First-principles data

Compound; Case; Method; Remark; Stable charge state at the Si VBM [e]; Thermodynamically stable charge state for EF at the Si CBM [e]
H interstitial near the interfaces of HfO2 on SiO2 on Si(001); 2.8 Å inside a-SiO2, from interface 3, the second interface of SiO2 with HfO2, bonded to 1 O in the +1 charge state and to 1 Hf in the -1 state; hybrid DFT (HSE06); "one site in one model; shallow levels aren't counted"; 1; -1